| compound | symmetry | method | result |
|---|---|---|---|
| Y2PdPt3Ga2 | P3m1, trigonal | r²SCAN | nearest neighbours (Pt–Ga) 2.59 Å; nearest neighbours (Pd–Ga) 2.64 Å; nearest neighbours (Y–Pt) 2.91 Å |
| Ti4Ta2Nb2W | P-1, triclinic | r²SCAN | absorption of a small sphere in water (400 to 700 nm) 15 μm²/μm³; absorption of a small sphere in water (700 to 1350 nm) 4.1 μm²/μm³ |